Calculated properties

At the OFR2 level, monoclinic Al2GaInN3As in #6 shows a formation energy from the elements of -0.5 eV/atom.

At the PET-OMAD-S (machine-learned potential) level, monoclinic PdP2 in #15 shows a G_Hill of 56.66 GPa, a VRH Young's modulus of 146.7 GPa, a polycrystalline Poisson's ratio ν (Hill average) of 0.295, a longitudinal wave speed cL in a polycrystal of 5.858 km s⁻¹, a polycrystalline transverse sound velocity of 3.161 km s⁻¹ and a Debye temperature (elastic) of 413.2 K.

According to DFT (LDA), Sc4ZrO4 in I4/m has a density of states within about 0.2 eV of the Fermi energy of 0.457 states/eV per atom.

At the hybrid DFT (HSE06) level, orthorhombic VAl3Fe6Si2 in #65 shows a longitudinal wave speed cL in a polycrystal of 8.271 km s⁻¹, a polycrystalline transverse sound velocity of 4.929 km s⁻¹ and a Debye temperature (elastic) of 735.1 K.

According to DFT (r2SCAN), monoclinic ordered PbGe0.25Sn0.75 in #3 has a formation energy from the elements of 0.1 eV/atom.

At the LAK level, tetragonal ordered CoNiGe0.5Si0.5 in #99 (in the Pd2Ni2GeSi lattice) shows a magnetization M of 0.3 μB per atom.

According to PET-OMat-S (machine-learned potential), rhombohedral Al2In3N3As2 in #160 has a formation energy from the elements of -0.1 eV/atom.

At the DFT-PBEsol level, orthorhombic CaSrBaAs2 in #36 shows an average volume per atom of 33 Å³ per atom.

According to DFT-PBEsol, orthorhombic CoRhMo2 in #47 (ε_[001] = +3.6%, uniaxial) (remark: without LO-TO splitting) has an ω_max(Γ) of 206 cm^-1.

According to r²SCAN+D3(BJ), Bi2O2Te in I4/mmm (+3% uniaxial strain along [001]) has a computed energy gap of 0.0 eV.

According to PBEsol+D3(BJ), tetragonal Al4BaGe2Si in #123 has a density of states within about 0.2 eV of the Fermi energy of 0.384 states/eV per atom.

According to DFT (r2SCAN), orthorhombic ordered Ba0.5Sr0.5Zn2 in #44 has a calculated density of 5.460 g/cm³, an average distance from each atom to its closest neighbor of 2.893 angstrom, a length of lattice vector a of 4.906 angstrom, a lattice parameter b of 7.910 angstrom, a c lattice constant of 7.625 angstrom and a mean distance d_avg of the 4 nearest atoms from the Zn site of 2.773 angstrom.